First-principles data

DFT (r2SCAN) gives Rh4FeTiMg2 (space group P4/mmm) a real relative permittivity (n² − k²) at 633 nm of 5.3 and an imaginary part of the dielectric constant at a wavelength of 633 nm of 25.